First-principles data

With r2SCAN, we obtain for tetragonal Mg2Rh9Ir (P4/mmm) a resistivity times mean free path along worst axis of 14.1 ×10⁻¹⁶ Ω m².
Calculations on triclinic Rb5Ti2F12 (P1) with r²SCAN+U yield a Curie Weiss temperature of -0.23 K.
With r2SCAN, we obtain for tetragonal La2ScPt3Ge4 (P-4m2) a quadrupole coupling size (Sc) of 0.346 MHz and a highest NQR line (Sc) of 0.074 MHz.
Calculations on trigonal HgNiOsO6 (P312) with r²SCAN+U yield an electron mass (in the ab plane) of 1.6 m_e and an electron mass (along c) of 0.50 m_e.